Simulation summary

FeIr5 [Cmmm], +2.4% uniaxial strain along [100] by r²SCAN -> longest Fe–neighbour distance in the first coordination sphere 2.743 Å, ⟨ε$_{⊥}$⟩ -0.706 %